DFT results

According to PBE+D3(BJ), a neutral B vacancy in GaB2Al3N6 [P31m] (36-atom cell) has a cell spin magnetic moment of 3 Bohr magnetons and a largest on-site spin moment of 0.237 Bohr magnetons. At the MACE-MPA-0 (machine-learned potential) level, rhombohedral ScAlO3 [R3c] (remark: without LO-TO splitting) shows a highest optical phonon frequency at Γ of 694 cm^-1.